Computed values

Q: What does TASK give for Sb substituting for Si in SiN2 in Pa-3 (1 in 8)?
A: The net spin moment of the cell is 1 μB and the largest spin moment on one atom is 0.252 μB.

Task: estimate the rVV10 result for neutral Mo_Se (next to 2 Mo and 1 W) in MoS₂Se₂W in Pmm2, #25 (24-atom cell).
Answer: net spin moment of the cell 2 μB and largest spin moment on one atom 1.476 μB

Task: estimate the GGA-PBEsol result for Ca_In in InNTi₃ in Pm3̄m, #221 (1 in 8) (remark: doubtful: the moment doesn't fit the electron count, so bands are partly filled on this k-mesh).
Answer: net spin moment of the cell 1.828 μB and largest spin moment on one atom 0.051 μB

Task: estimate the GGA-PBEsol result for neutral V_Sb (site 6 of 7) in Al₆InSb₇ in R3m, #160 (42-atom cell) (remark: doubtful).
Answer: net spin moment of the cell 0.331 μB and largest spin moment on one atom 0.042 μB

Q: What does LDA give for Sb_Se in BaO₆Se₂Sr in R3̄, #148 (1 in 8)?
A: The net spin moment of the cell is 1 μB and the largest spin moment on one atom is 0.195 μB.

Q: What does PBEsol+U give for neutral V_U (site 1 of 2) in CaO₈SrU₂ in P2/m, #10 (24-atom cell)?
A: The net spin moment of the cell is 2 μB and the largest spin moment on one atom is 0.816 μB.

Q: What does rVV10 give for P_Te in Mo₃Se₆Te₂W in P6̄m2, #187 (1 in 6) (remark: doubtful: the moment doesn't fit the electron count, so bands are partly filled on this k-mesh)?
A: The net spin moment of the cell is 0.806 μB and the largest spin moment on one atom is 0.118 μB.

Q: What does GGA-PBEsol give for Pd_Cd in wurtzite CdSe (1 in 18)?
A: The net spin moment of the cell is 2 μB and the largest spin moment on one atom is 0.729 μB.

Q: What does TASK give for Cd_Tl in KO₂Tl in R3̄m, #166 (1 in 13)?
A: The net spin moment of the cell is 1.004 μB and the largest spin moment on one atom is 0.126 μB.

Q: What does r²SCAN give for neutral Hᵢ in ClFeO₂Sr in C2/m, #12 (30-atom cell) (remark: not the ground state)?
A: The net spin moment of the cell is 29 μB and the largest spin moment on one atom is 3.899 μB.

Q: What does LDA give for neutral V_As in AsGa₃P₂ in P6₃mc, #186 (36-atom cell) (remark: doubtful)?
A: The net spin moment of the cell is 0.463 μB and the largest spin moment on one atom is 0.096 μB.

Q: What does r²SCAN give for In_Mn in MnSe₄Y₂ in I4₁/amd, #141 (1 in 4) (remark: doubtful: the moment doesn't fit the electron count, so bands are partly filled on this k-mesh)?
A: The net spin moment of the cell is 14.89 μB and the largest spin moment on one atom is 4.511 μB.

Task: estimate the GGA-PBEsol result for Y substituting for Gd (site 2 of 2) in GdInO3 in P63cm (1 in 6).
Answer: net spin moment of the cell 35 μB and largest spin moment on one atom 6.869 μB

Task: estimate the GGA-PBEsol result for neutral V_Mg (site 2 of 2) in BeMgSe₂ in Cm, #8 (48-atom cell).
Answer: net spin moment of the cell 0.001 μB and largest spin moment on one atom 0.144 μB

Q: What does MS1 give for neutral Te_Sb in a sheet of BiSbSnTe₄ (28-atom cell) (remark: doubtful: the moment doesn't fit the electron count, so bands are partly filled on this k-mesh)?
A: The net spin moment of the cell is 0.555 μB and the largest spin moment on one atom is 0.130 μB.

Q: What does r2SCAN+rVV10 give for a vanadium atom occupying a Ge lattice site in stannite-type Cu₂GeTe₄Zn (1 in 5) (remark: doubtful: the moment doesn't fit the electron count, so bands are partly filled on this k-mesh)?
A: The net spin moment of the cell is 1.75 μB and the largest spin moment on one atom is 2.096 μB.

Q: What does r²SCAN give for neutral Pᵢ in AlAs₃In₅P₃ in P1, #1 (24-atom cell) (remark: doubtful)?
A: The net spin moment of the cell is 0.332 μB and the largest spin moment on one atom is 0.063 μB.

Q: What does r2SCAN+D3(BJ)-ATM give for Ag substituting for Mg in wolframite-type MgWO4 in P2/c (1 in 4)?
A: The net spin moment of the cell is 1 μB and the largest spin moment on one atom is 0.492 μB.

Task: estimate the LDA result for neutral V_I (2-fold site) in I₆In₂RbY in R3, #146 (30-atom cell).
Answer: net spin moment of the cell 0.999 μB and largest spin moment on one atom 0.310 μB

Task: estimate the HSE result for neutral Nᵢ in MnNi₄Pd in F4̄3m, #216 (24-atom cell) (remark: doubtful).
Answer: net spin moment of the cell 25.05 μB

Q: What does BLYP give for Re_Zn in pyrite-type O₂Zn (1 in 8)?
A: The net spin moment of the cell is 7 μB and the largest spin moment on one atom is 0.606 μB.

Q: What does optB86b-vdW give for Ge substituting for P in PH4I in P4/nmm (1 in 8) (remark: doubtful: the moment doesn't fit the electron count, so bands are partly filled on this k-mesh)?
A: The net spin moment of the cell is 0.710 μB and the largest spin moment on one atom is 0.052 μB.

Task: estimate the GGA-PBEsol result for neutral V_O (next to 1 Te) in Ba₂CoLa₂O₁₂Te₂ in R3̄, #148 (38-atom cell).
Answer: net spin moment of the cell 6 μB and largest spin moment on one atom 2.469 μB

Task: estimate the GGA-PBEsol result for Ru_Ag in AgBC₄N₄ in P4̄3m, #215 (1 in 4).
Answer: net spin moment of the cell 3 μB and largest spin moment on one atom 1.575 μB

Q: What does LDA give for Rh substituting for Ge in Ge2N2O in Cm (1 in 12)?
A: The net spin moment of the cell is 1 μB and the largest spin moment on one atom is 0.516 μB.

Task: estimate the HSE result for Si_Bi in a sheet of BiFSe₂Sr (1 in 4) (remark: doubtful).
Answer: net spin moment of the cell 0.500 μB, largest spin moment on one atom 0.126 μB and calculated widest gap near the Fermi level 0.200 eV

Task: estimate the LDA result for Pb_Al in a sheet of AlCl₃ (1 in 8) (remark: doubtful: the moment doesn't fit the electron count, so bands are partly filled on this k-mesh).
Answer: net spin moment of the cell 0.691 μB and largest spin moment on one atom 0.135 μB

Task: estimate the GGA-PBEsol result for neutral V_K (13-fold site) in K₂Na₂SSe in P4mm, #99 (24-atom cell).
Answer: net spin moment of the cell 1 μB and largest spin moment on one atom 0.155 μB

Q: What does r²SCAN give for As_P in H₂MnO₇P₂ in C2/c, #15 (1 in 8)?
A: The net spin moment of the cell is 20 μB and the largest spin moment on one atom is 4.375 μB.

Q: What does r²SCAN give for Si_Bi (site 2 of 2) in Bi₂O₆PdSr in R3, #146 (1 in 8)?
A: The net spin moment of the cell is 1 μB and the largest spin moment on one atom is 0.194 μB.

Q: What does AM05+U give for Ir substituting for Co in Sr2CoTaO6 in Fm-3m (1 in 4) (remark: doubtful: the moment doesn't fit the electron count, so bands are partly filled on this k-mesh)?
A: The net spin moment of the cell is 11.31 μB and the largest spin moment on one atom is 3.000 μB.

Task: estimate the HSE result for P_O (site 1 of 2) in paramelaconite (Cu₄O₃) (1 in 12).
Answer: net spin moment of the cell 3 μB and largest spin moment on one atom 0.709 μB